Computed values

We ran r2SCAN + one-dimensional multiphonon theory with HSE06 coupling on Se on C's site in C [Fd-3m] (net spin 1 μB at charge -1 and 0 μB at charge -2, in a metastable form at charge -1) (remark: such values missed their lab check badly, and real capture can be far faster) and found that its direct multiphonon capture cross-section at 300 K (electron capture at charge -1) is 1.2e-20 cm².
We ran r2SCAN on a Zn atom (bonded to 4 O; to 5 O without the defect; 3.80 Å from the defect) at an O vacancy with one H 2.6 Å away (charge -1; as H on metal; the missing O was bonded to 1 In and 2 Ga; the metals nearest to the vacant site are Ga at 1.4 Å, In at 1.9 Å, Ga at 2.1 Å, Zn at 3.1 Å and Ga at 3.4 Å) in amorphous phase of In-Ga-Zn-O with 1:4:1 cation stoichiometry (remark: not checked against measurements; a learned potential made the glass; metals trap two of the electrons, and in HSE06 such forms are almost never as stable as charge +1; without the cell's charged background, about 0.2 eV higher per unit of positive charge; with the core hole its sign may differ) and found that its initial-state Zn 1s binding-energy shift (relative to its element's mean in the defect-free film) is -0.21 eV and its initial-state Zn 1s binding-energy shift (relative to the same atom without the defect) is -0.17 eV.
When SiMeCl3 adsorbed on Si(111), with one H on each top Si atom (coverage 0.87 per nm², intact) is calculated with r2SCAN+rVV10, the shortest nonbonded distance from adsorbate Cl to surface H is 3.10 Å, the largest change in Si-Cl bond length on adsorption is 0.003 Å, the largest change in Si-C bond length on adsorption is -0.001 Å and the largest change in C-H bond length on adsorption is 0.000 Å.
When the ligand transfer O* + Hacnac → O-H* + acnac* (acnac = 4-iminopent-2-en-2-olate), which hands acnac to a top Mg atom (originally bonded to 5 O) on bare MgO(100) (1.41 nm² cell) is calculated with rev-vdW-DF2//r2SCAN+rVV10 (remark: not checked against measurements; the ligand ends on another atom), the activation barrier (from the adsorbed state) is 0.37 eV, the transition-state energy (relative to the separated reactants) is -0.56 eV, the reverse barrier is 0.07 eV and the overall barrier (largest rise from any state to a later one) is 0.37 eV.
When the reaction N2H4(g) → N2H3* + H* (dissociative adsorption; N2H3 goes to the Al atom and H to the N atom) at two top atoms that face each other across a trough (bare Al and bare N) on clean AlN(10-10) (1.23 nm² cell) is calculated with HSE06-D3(BJ)//r2SCAN+rVV10 (remark: not checked against measurements), the adsorption energy before reaction (negative if bound) is -2.70 eV and the reaction energy (from the separated reactants to the product) is -3.32 eV.
We ran ωB97M-V with measured sublimation enthalpies on the reaction Ru(PhEt)(chd)(g) + 7 N2H4(g) → Ru(s) + 14 HCN(g) + 16 H2(g) (PhEt: ethylbenzene, chd: 1,3-cyclohexadiene) (remark: this method missed its lab check) and found that its reaction enthalpy at 298 K is 11.70 eV.
We ran r2SCAN on an In atom (with a share of the trapped electrons; neighbours O at 2.20, 2.21, 2.23 and 2.34 Å; nearest metal Ga at 2.82 Å; 4.95 Å from the defect) at an O vacancy holding one H (charge -1; as H on metal; the missing O was bonded to 2 In, 1 Ga and 1 Zn; nearest metals Zn at 2.0 Å, In at 2.2 Å, In at 2.3 Å, Ga at 2.5 Å and Ga at 3.3 Å) in amorphous phase of In-Ga-Zn-O with 4:1:1 cation stoichiometry (remark: not checked against measurements; a learned potential made the glass; it may ionize in a larger cell; metals trap two of the electrons, and in HSE06 such forms are almost never as stable as charge +1; without the cell's charged background, about 0.2 eV higher per unit of positive charge; with the core hole its sign may differ) and found that its initial-state In 1s binding-energy shift (relative to its element's mean in the defect-free film) is 0.22 eV and its initial-state In 1s binding-energy shift (relative to the same atom without the defect) is 0.05 eV.
We ran HSE06 on an Ir-for-Al substitution in alpha-aluminium oxide (charge -1, spin 1/2, about C1 symmetry, nucleus: Ir with 6 O at 2.04 to 2.27 Å, part of the defect and with the most spin) (remark: transition-metal guests' couplings missed their lab check; the orbital term is left out, and may be large; the isotropic part lacks core polarization; in a test radical the isotropic part was over 25% off the all-electron value) and found that its axial ¹⁹³Ir hyperfine coupling b (A∥ = a + 2b) is 21.1 MHz.
We ran PBEsol on r2SCAN geometries on amorphous GeSe with one added Ni atom (charge state +1, averaged over cells) (remark: not checked against measurements; a learned potential made the glass; charge or spin leaves the guest in some cells) and found that its barrier to migrate 10 Å from its lowest site is 1.45 eV.
When an O atom (bonded to 1 In and 2 Ga; to 2 In and 2 Ga without the defect; 4.00 Å from the defect) at interstitial H (charge -1; as a hydroxyl; nearest metals Ga at 2.6 Å, In at 2.7 Å, In at 2.9 Å, In at 2.9 Å and Ga at 2.9 Å) in amorphous In-Ga mixed oxide with a molar In-to-Ga ratio of 1:1 is calculated with r2SCAN (remark: not checked against measurements; a learned potential made the glass; metals trap two of the electrons, and in HSE06 such forms are almost never as stable as charge +1; without the cell's charged background, about 0.2 eV higher per unit of positive charge; with the core hole its sign may differ), the initial-state O 1s binding-energy shift (relative to its element's mean in the defect-free film) is 0.07 eV and the initial-state O 1s binding-energy shift (relative to the same atom without the defect) is -0.24 eV.
When the reaction O-Ge(OMe)3* + H2O → O-Ge(OH)(OMe)2* + MeOH (co-reactant's ligand exchange; following O-H* + Ge(OMe)4 → O-Ge(OMe)3* + MeOH; the grafted Ge is bonded to one O of the surface) on α-cristobalite SiO2(101) with 4.9 single silanols per nm² (1.63 nm² cell) is calculated with HSE06-D3(BJ)//r2SCAN+rVV10 (remark: not checked against measurements), the adsorption energy before reaction (negative if bound) is -0.76 eV, the reaction energy (from the separated reactants to the separated products) is 0.12 eV, the reaction energy (from the separated reactants to the separated products, at the best site found) is 0.04 eV, the reaction energy (from the separated reactants to the adsorbed products, before desorption) is -0.63 eV and the desorption energy of the gaseous product is 0.75 eV.
We ran LDA on Be and Ti co-doped wurtzite AlN (16.7% and 16.7% of cation sites, respectively) (stress-free, single Al$_{32}$Be$_8$Ti$_8$N$_{48}$ special quasirandom structure, collective polarization reversal through the hexagonal-BN-like intermediate) (remark: not checked against measurements) and found that its switching barrier is 98.7 meV per formula unit, its energy of the reversed state relative to the start, with the dopants left in place is 0.4 meV per formula unit and its spontaneous polarization (half the charge switched along c) is 128.4 μC/cm².
We ran TASK on r2SCAN geometries on β-phase Ga$_2$O$_3$ (C2/m) at a doping level of 1.6×10²¹ cm⁻³ (Br substituting for 2.78% of the O atoms) (periodic neutral doping, site next to 3 Ga atoms (1 tetrahedral), host r2SCAN lattice, without spin-orbit coupling) (remark: not checked against measurements) and found that its spectral weight of the second-lowest level into which the valence band edge splits is 8 %.
When Si on C's site near the interface of nitrided SiO2 on the polar faces of 4H-SiC (0.4 Å into the 4H-SiC from interface 2, the C face, (000-1), of 4H-SiC against nitrided SiO2, at a site bonded to 1 O + 3 Si, Fermi level at the VBM of 4H-SiC, against Si and graphite) is calculated with HSE06 (remark: one site in one model; includes a wider rearrangement of the stack; not converged with the cell's size; not checked against measurements), the formation energy (charge +2) is 0.24 eV.
When Tl-doped Si$_3$Ge (P-4m2, 3.12% of Ge sites substituted, 3.8×10²⁰ cm⁻³) (ordered alloy, neutral dopants in a periodic supercell, undoped r2SCAN lattice parameters, without SOC) is calculated with r2SCAN (remark: not checked against measurements), the spectral weight kept by the unfolded band (at the Fermi surface) is 70 %, the share of the band on Tl (at the Fermi surface) is 8.6 % and the share of the band on the replaced atom before doping (at the Fermi surface) is 1.1 %.
We ran r2SCAN on the Mo–O complex ($\mathrm{Mo_{In}}$–$\mathrm{O_{i}}$) in bixbyite indium sesquioxide (charge state +3, at the In site coordinated by 6 O at 2.13–2.23 Å) and found that its Bader charge of O (one atom 2.9 Å from the defect's centre) is -1.20 e, its Bader charge of In (one atom 3.1 Å from the defect's centre) is 1.94 e, its Bader charge of In (one atom 3.2 Å from the defect's centre) is 1.95 e, its Bader charge of In (one atom 3.4 Å from the defect's centre) is 1.94 e, its Bader charge of O (one atom 3.5 Å from the defect's centre) is -1.27 e and its Bader charge of O (mean over 2 atoms 3.6 Å from the defect's centre) is -1.27 e.
When the elementary step Co(CO)$_3$(NO)* → Co(CO)$_3$* + NO* over the Si termination of CoSi$_2$(111) in the presence of preadsorbed cobalt (5.4 atoms/nm²) (1.12 nm² of surface per periodic cell) is calculated with harmonic transition-state theory on r2SCAN+rVV10//rev-vdW-DF2 (remark: the same calculation in rev-vdW-DF2 missed its lab check on clean surfaces' barriers; may be too fast, as any rise to the separated fragments isn't counted), the log10 of the reaction probability per collision from the gas (300 °C) is 0.0.
When an Ir-for-Ga substitution in gallium(III) nitride (GaN) (charge +1, spin 1/2, about Cs symmetry, nucleus: N with 1 Ir at 1.97 Å and 3 Ga at 1.98 to 1.99 Å, 1.97 Å from the atom with the most spin) is calculated with HSE06, the net p spin on the atom (in its PAW sphere) is 0.026 electrons.
We ran r2SCAN ΔSCF on r2SCAN+rVV10 geometries on a surface Ti atom (bonded to 5 O, and to C of the adsorbate; 0.4 Å below the adsorbate-free surface's top heavy atom; one of 2 alike) beside the adsorbed product of the step AlMe2* → AlMe* + Me* (earlier: AlMe3 monomer dissociates at its bond to Me) on bare TiO$_2$ anatase (101) surface (surface concentration Γ = 0.86 nm⁻²) (remark: its lab check passed, but had no case like this; the product may have lower forms; less sure for a transition metal in a compound) and found that its core-level Ti 2p3/2 binding-energy shift (relative to the substrate's own line) is -0.59 eV, its initial-state part of the Ti 2p3/2 shift (relative to the substrate's own line) is -0.81 eV and its final-state (screening) part of the Ti 2p3/2 shift (relative to the substrate's own line) is 0.22 eV.
We ran HSE06 on an Ge-for-Ga substitution at a Ga dangling bond with three N back-bonds near the interface of Si$_3$N$_4$ on polar Al$_{0.25}$Ga$_{0.75}$N surfaces (0.6 Å deep in Al$_{0.25}$Ga$_{0.75}$N, measured from interface 1, its cation face (0001) adjoining Si$_3$N$_4$) (remark: one site in one model) and found that its net spin moment (charge state -1) is 1 μB, its length of the Ge atom's shortest bond, to N (charge state -1) is 2.041 Å, its intrinsic atomic orbital (IAO) charge of the Ge atom (charge state -1) is 0.62 e and its largest Hirshfeld spin of one atom, on Si (charge state -1) is 0.42 μB.
When an O atom (bonded to 2 In and 2 Ga; 3.35 Å from the defect) at interstitial H (charge -1; as a hydroxyl; nearest metals Ga at 2.6 Å, Ga at 2.6 Å, Ga at 2.8 Å, Ga at 2.8 Å and In at 3.0 Å) in amorphous In-Ga mixed oxide with a molar In-to-Ga ratio of 1:5 is calculated with LAK on r2SCAN geometries (remark: such values missed their lab check; a learned potential made the glass; the structure isn't a minimum in HSE06; metals trap two of the electrons, and in HSE06 such forms are almost never as stable as charge +1; includes a lasting rearrangement of the glass), the quadrupole coupling C_Q of ¹⁷O is 2.21 MHz.
When Ru diffusion along the Σ11 (113)[1-10] symmetric tilt grain boundary in fcc Cu is calculated with PBEsol (remark: the same calculation in r2SCAN missed its lab check), the migration barrier of the pair of substitutional Ru and a vacancy on Cu sites (along [1-10]) is 0.71 eV and the migration barrier of the pair of substitutional Ru and a vacancy on Cu sites (along [33-2]) is 1.17 eV.
We ran PBEsol ΔSCF on r2SCAN+rVV10 geometries on a C atom (in C2H5O; bonded to 3 H and C) of reacted EtOH (split into C2H5O (on Y) and H (on O)) on bixbyite-phase Y$_2$O$_3$(111) after hydroxylation, with 3.1 OH/nm² in bridging positions (surface concentration Γ = 0.52 nm⁻²) (remark: its lab check passed, but had no case like this; other products may be lower) and found that its core-level C 1s binding energy (from the vacuum level of the adsorbate-free surface, calibrated to one measured line) is 289.03 eV.
When S on Sb's site in GaAlSb2 [P-4m2] (an ordered alloy) is calculated with DD-RSH-CAM (remark: spin-orbit coupling matters here, and is left out; a less sure level; may be too deep; this method missed its lab check), the transition level above valence band (+1/0) is 1.06 eV and the transition level below conduction band (+1/0) is 0.11 eV.